DFT results

Calculations on the reaction O-SiMe2(NMe2)* + MeOH → O-SiMe2(OMe)* + HNMe2 (co-reactant's ligand exchange; following O-H* + SiMe2(NMe2)2 → O-SiMe2(NMe2)* + HNMe2; the grafted Si is bonded to one O of the surface) on α-cristobalite SiO2(101) with 4.9 single Si-OH groups per nm² (surface supercell of 1.63 nm²) with HSE06-D3(BJ)//r2SCAN+rVV10 (remark: r2SCAN+rVV10 missed its lab check on barriers; a higher saddle may lie on the way) yield an activation barrier from the adsorbed state of 1.39 eV and a ΔE‡ measured from the infinitely separated reactants of 0.59 eV.